Calculated properties

HSE06 hybrid DFT run on alpha-quartz silicon(IV) oxide, F substitutional on O paired with a Mg substitutional on Si, total spin moment of 0 μB in the +1 charge state and 1 μB in the 0 charge state (remark: it has rearranged away from the named sites; from an extrapolated curve; such values missed their lab check) finished: Franck–Condon shift dFC in charge state +1, from the geometry of charge state 0 = 2.27 eV
DD-PBE0 on HSE06 geometries run on HfO2 (Pca21), La on Hf's site next to interstitial H, charge -1, spin 1/2, about C1 symmetry (remark: this charge is never the stable one; the electron may be partly the host's own) finished: total spin-up minus spin-down population of the H atoms = 0.50 electrons, total spin-up minus spin-down population of the Hf atoms = 0.06 electrons, total spin-up minus spin-down population of the La atoms = 0.01 electrons, total spin-up minus spin-down population of the O atoms = 0.43 electrons
r²SCAN+rVV10//rev-vdW-DF2 run on reaction Ni(iPr-amd)2* → Ni(iPr-amd)* + iPr-amd* on Al/Ni-terminated NiAl(110) precovered with 1.8 CH3CH(CH2)CH3 per nm², 1.64 nm² cell, iPr-amd: N,N'-diisopropylacetamidinate (remark: the same calculation in rev-vdW-DF2 missed its lab check on clean surfaces' barriers; the barrier may be far too high, as the path may not begin at the reactant's lowest pose; the surface itself rearranges; the layer rearranges into a higher form than its reference, and a lower one may exist; any barrier to entering the layer is left out) finished: energy of the activated complex relative to the reactant in the gas phase = -0.27 eV
PBE0-D3(BJ)//ωB97X-D3(BJ) run on an intermediate of the gas-phase abstraction NiCl2 + GeH3 → NiCl + GeH3Cl, doublet, with both the old and the new bonds (remark: not checked against measurements) finished: ΔH_298 with respect to the isolated reactants = -151.3 kJ/mol
r²SCAN (VASP) run on gold (Fm-3m, No. 225), phosphorus replacing gold at the intrinsic stacking fault on the (111) plane (remark: not checked against measurements; a lower structure may be missing) finished: E_seg at the site nearest the fault plane, negative for binding = -0.069 eV
r²SCAN on HSE06 geometries run on C-type yttrium(III) oxide, H interstitial paired with the H interstitial, charge +1, spin 1/2, about C1 symmetry, nucleus: O with 4 Y at 2.26 to 2.32 Å and 1 H at 2.43 Å, 2.43 Å from the atom with the most spin (remark: this charge is never the stable one; in a test radical the isotropic part was over 25% off the all-electron value) finished: ¹⁷O Fermi contact term = -20.5 MHz, A_dip(¹⁷O) (A∥ = A_iso + 2A_dip) = -12.4 MHz
r2SCAN meta-GGA run on NbC (Fm-3m), In migration by the vacancy mechanism, on Nb's site, paired with a vacancy of Nb (remark: not checked against measurements) finished: impurity–vacancy binding energy (positive if attractive) = -0.10 eV
PBE0-D3(BJ)//ωB97X-D3(BJ) run on gaseous Hf(NMe2)3(OAc), name: (acetato)tris(dimethylamido)hafnium (remark: not checked against measurements; the ion is at best metastable) finished: AEA = -0.17 eV, vertical detachment energy (VDE) of the anion = 1.45 eV
r2SCAN meta-GGA run on a Ge dangling bond (backed by two Ge and one O) near the interface of GeO2 on Ge(001), 0.9 Å into the Ge from interface 1, total charge 0, reaction: Ge• + HF → Ge-F + H (remark: one path at one site in one model; an end point may not be fully relaxed; the path dips below its start; the path dips below its end; not checked against measurements) finished: reaction energy, ΔE = 1.42 eV
r2SCAN meta-GGA run on amorphous indium gallium zinc oxide with an atomic ratio of In:Ga:Zn = 1:2:1, O atom (bonded to 2 In and 2 Zn; 3.44 Å from the defect) at interstitial H (charge -1; as H on metal; nearest metals In at 1.7 Å, Ga at 2.5 Å, Ga at 3.1 Å, Ga at 3.1 Å and In at 3.2 Å) (remark: not checked against measurements; a learned potential made the glass; usually not the lowest form at this charge; without the cell's charged background, about 0.2 eV higher per unit of positive charge; with the core hole its sign may differ) finished: initial-state O 1s core-level binding energy shift relative to the O average in the defect-free film = -0.30 eV, initial-state O 1s core-level binding energy shift relative to the same atom in the defect-free structure = -0.03 eV
rev-vdW-DF2 run on Al on Ge's site in free-standing monolayer GeSe (puckered) (remark: a lower bound, as the guest's own compounds aren't counted; not checked against measurements) finished: E_f (q = 0, Ge-rich, μ_Al = μ(fcc Al)) = -0.27 eV, E_f (q = 0, Se-rich, μ_Al = μ(fcc Al)) = -0.57 eV
HSE06 on r²SCAN geometries run on amorphous indium gallium oxide with an atomic In:Ga ratio of 1:5, O atom (bonded to 1 In and 2 Ga; 3.18 Å from the defect) at interstitial H (charge +1; as a hydroxyl; nearest metals Ga at 2.3 Å, In at 2.6 Å, Ga at 2.7 Å, In at 2.9 Å and In at 2.9 Å) (remark: such values missed their lab check; a learned potential made the glass) finished: ¹⁷O quadrupolar coupling constant C_Q = 5.64 MHz
r²SCAN+rVV10 run on amorphous InGaZnO4 with 6.9 OH per nm², gain peak (mostly the umbrella of CH3 bonded to Si) in the infrared difference spectrum (after less before, reacting groups only, field normal to the surface, 20 cm-1 line width) of the step O-H* + O-SiMe2(NMe2)* → (O)2SiMe2* + HNMe2 (earlier: SiMe2(NMe2)2 binds at O-H and loses NMe2 as HNMe2), 1.2 nm² cell (remark: such values missed their lab check in r2SCAN+rVV10; one small patch, and a learned potential made the glass; the product may have lower forms) finished: ν̃_harm = 1243 cm^-1
r²SCAN on HSE06 geometries run on HfZrO4 (Pc), Al on Zr's site next to W on Hf's site, polar orthorhombic phase, Hf and Zr in alternate (001) planes, charge -2, spin 3/2, about C1 symmetry, nucleus: O with 1 Hf at 2.10 Å, 1 W at 2.10 Å and 1 Zr at 2.11 Å, 2.1 Å from the atom with the most spin (remark: in a test radical the isotropic part was over 25% off the all-electron value) finished: ¹⁷O Fermi contact term = -1.71 MHz, A_dip(¹⁷O) (A∥ = A_iso + 2A_dip) = 1.20 MHz
HSE06 on r²SCAN geometries run on InGaZnO4:La (R3m, 11.1% substitution on the In site, [La] = 1.4×10²¹ cm⁻³), Ga/Zn layer-ordered crystal, periodic neutral dopants, pristine r2SCAN cell, no SOC (remark: not checked against measurements) finished: CB group velocity divided by that of the pristine host, corrected for supercell folding and taken at the level one electron per impurity atom would reach = 1.01, conduction-band spectral weight after unfolding, at the energy one electron per impurity atom would reach = 94 %, site-projected CB weight on La (at the filling level for 1 electron/dopant) = 0.4 %, projected weight of the undoped conduction band on the atom to be replaced, at the level one electron per dopant would reach = 2.9 %
r2SCAN meta-GGA run on wurtzite aluminium nitride (P63mc, No. 186), Li substitutional on Al, μ_tot(q = +1) = 3 μB, μ_tot(q = 0) = 2 μB, q = 0 in a metastable atomic configuration (remark: the spin is unsure; from an extrapolated curve; such values missed their lab check) finished: Franck–Condon shift dFC in charge state +1, from the geometry of charge state 0 = 0.44 eV, S (q = +1, from the q = 0 geometry) = 7.6
ωB97X-D3(BJ) run on the gas-phase protolysis IrCl(CO)3 + CH3CH(CH3)OH → Ir(CH3CH(CH3)O)(CO)3 + HCl finished: ΔS_rxn at 298 K and 1 bar = -28.2 J/(mol K), vibrational zero-point term in ΔrH = -11.6 kJ/mol
PBEsol ΔSCF on HSE06 geometries run on amorphous SiO2 with a monoclinic HfO2(001) overlayer, Hf atom (bonded to 4 O at 1.95 to 2.24 Å and 1 Hf at 3.16 Å; 1.7 Å from the defect's centre; 1.0 Å into the monoclinic HfO2 from the interface) at an O vacancy (charge -1; spin moment 1 μB; 0.8 Å into the monoclinic HfO2 from the interface) in a stack (remark: atoms' shifts narrowly missed their lab check; one small model of the interface; the mean of any spin-split line; includes a move of the unpaired electrons, which photoemission may not show; the frozen core made Hf's shifts 21% too large in test molecules) finished: Hf 4f CLS vs. the same atom with the defect absent = -1.18 eV
RPBE run on W diffusion along the Σ13 (31-40)[0001] symmetric tilt grain boundary in hcp Ru (remark: the same calculation in r2SCAN missed its lab check; may depend on the cell's width) finished: activation energy in the easiest direction minus the bulk value = -2.08 eV, difference between grain-boundary and bulk activation energies plus segregation energy (lowest-barrier direction) = -2.37 eV
HISS run on wurtzite GaN (P63mc), Mg on Ga's site next to Zn on Ga's site, net spin 1 μB at charge -1 and 0 μB at charge -2 (remark: the pair isn't bound at some charges; from an extrapolated curve; such barriers missed their lab check, and real ones can be far lower) finished: classical hole capture barrier at charge -2 from the configuration coordinate diagram = 0.34 eV
DFT (PBEsol) run on (0001)-oriented α-Al2O3 with a hydroxylated surface (15.3 bridging OH sites/nm²), band of the bend of OH bonded to two Al (mixed with the Si-O stretch of O bonded to two Al and Si; the 2nd highest in wavenumber of 3 such; one mode per cell) at the reacting site before the step O-SiMe3* + Al2Me6 → O-Al2Me5* + SiMe4 (earlier: SiMe3(NMe2) binds at O-H and loses NMe2 as HNMe2), simulation cell of 1.4 nm² (remark: such values missed their lab check in r2SCAN+rVV10) finished: ν̃_harm = 868 cm^-1
rev-vdW-DF2 run on solid-state Be4(NO3)6O, molecular crystal, space group Pa-3, 8 formula units per primitive cell (remark: this method missed its lab check on differences between like compounds; melting and decomposition are ignored; this functional's sublimation energies depend on the pseudopotentials) finished: log₁₀(P_sat/Pa) at 25 °C = -3.3, log₁₀(P_sat/Pa) at 75 °C = -0.3, log₁₀(P_sat/Pa) at 125 °C = 1.9, log₁₀(P_sat/Pa) at 175 °C = 3.6, T_sub at a vapor pressure of 1 Torr = 404 K
r2SCAN meta-GGA run on amorphous indium zinc oxide with an atomic In:Zn ratio of 1:1, Zn atom (bonded to 4 O; 2.35 Å from the defect) at interstitial H (charge +1; as a hydroxyl; nearest metals Zn at 2.3 Å, Zn at 2.3 Å, Zn at 2.6 Å, Zn at 2.9 Å and In at 3.0 Å) (remark: not checked against measurements; a learned potential made the glass; without the cell's charged background, about 0.2 eV higher per unit of positive charge; with the core hole its sign may differ) finished: initial-state Zn 1s core-level binding energy shift relative to the Zn average in the defect-free film = 0.17 eV, initial-state Zn 1s core-level binding energy shift relative to the same atom in the defect-free structure = 0.07 eV
r²SCAN-D4//ωB97X-D3(BJ) run on gas-phase ligand exchange Ru(Me-amd)2(CO)2 + BCl3 → Ru(Me-amd)Cl(CO)2 + BCl2N(C(CH3)(NCH3))(CH3), Me-amd: N,N'-dimethylacetamidinate (remark: not checked against measurements) finished: H(TS) − ΣH(isolated starting reactants) at 298 K for step 1 of 2 on the singlet path = -55.8 kJ/mol
HSE06 hybrid DFT run on wurtzite GaN alloyed with Cr at 8.33% of the cation sites, fully relaxed, single Ga44Cr4N48 SQS, single domain (remark: not checked against measurements) finished: stiffness matrix element C11 = 322 GPa, stiffness matrix element C12 = 153 GPa, stiffness matrix element C13 = 114 GPa, stiffness matrix element C33 = 365 GPa, stiffness matrix element C44 = 81 GPa
r2SCAN meta-GGA run on W solute at the CSL-matched Rh(111)‖Ti(0001) interface, substitution at the most compressed Rh site, one solute atom every 1.00 nm², surface cells coinciding 16:13, rotation angle 13.9°, Ti strained 1.6%/1.6% (remark: not checked against measurements; an idealized interface, with no sites tried inside the Ti) finished: segregation energy from substitutional solution in bulk rhodium (negative when the solute is bound) = 0.38 eV
ωB97M-V//r²SCAN+rVV10 run on MoCl5 adsorbed on bare bixbyite In2O3(111), coverage 0.56 per nm², intact (remark: not checked against measurements; partly dissociated, with a bond stretched by over 18%; at best metastable, as a reacted form is lower in r2SCAN+rVV10; a bond of the surface opens) finished: Ead (negative values indicate attraction to the surface) = -3.39 eV
RPBE//r²SCAN+rVV10 run on hexacoordinate site on the (100) face of ScF3, reaction Sc* + 3 F* + CO(g) → Sc vacancy + ScF3(CO)(g) at a top Sc atom (originally bonded to 6 F), cell area 1.62 nm² (remark: not checked against measurements; includes a rearrangement of the surface; the vacancy's form may be peculiar to r2SCAN+rVV10) finished: overall reaction energy, normalized per atom removed = 3.75 eV
harmonic transition-state theory on RPBE//rev-vdW-DF2 run on reaction MoCpN* + H* → MoN* + CpH* on Mo/N-terminated β-Mo2N(001) (remark: only an estimate, as no saddle converged) finished: log10 of the forward rate constant in s⁻¹ at 200 °C, per site at unit coverages = -20.9, log10 of the forward rate constant in s⁻¹ at 300 °C, per site at unit coverages = -15.1, log10 of the forward rate constant in s⁻¹ at 400 °C, per site at unit coverages = -11.1, log10 of the backward rate constant in site⁻¹ s⁻¹ at 300 °C and unit coverages = -4.3
rev-vdW-DF2//r²SCAN+rVV10 run on PH3 adsorbed on GaAs(100)-(2×2), ending in As-S pairs, coverage 0.78 per nm², intact (remark: not checked against measurements; a bond of the surface opens) finished: Ead (negative values indicate attraction to the surface) = -0.27 eV
r2SCAN meta-GGA run on indium metal (I4/mmm, No. 139), bct structure, shear on the (011) plane in the [11-1] direction, remaining stresses relaxed to zero (remark: in r2SCAN the structure is unstable, or nearly so, even before it's strained) finished: relative change in shear-plane spacing at 1.4% shear strain = -0.2 %, relative change in shear-plane spacing at 2.4% shear strain = -0.2 %, relative change in shear-plane spacing at 3% shear strain = -0.1 %, relative change in shear-plane spacing at 3.5% shear strain = -0.1 %, relative change in shear-plane spacing at 3.9% shear strain = -0.1 %, relative change in shear-plane spacing at 4.4% shear strain = -0.1 %
ωB97M-V/SMD//B3LYP-D4 run on intermediate minimum along the reaction coordinate for Ga–N scission by H3PO4 in the water-solvated GaN model cluster GaF2(H2O)-NHGa(OH)2(H2O), 3 further explicit waters, etchant at 1 mol/L, a path on which the metal first binds the new group; at this point: with the bond whole and a new group other than water on the metal finished: Wiberg index of the scissile Ga–N bond to the leaving group = 0.48, IAO charge on the central Ga atom = 1.33 e, IAO charge on the leaving N = -0.95 e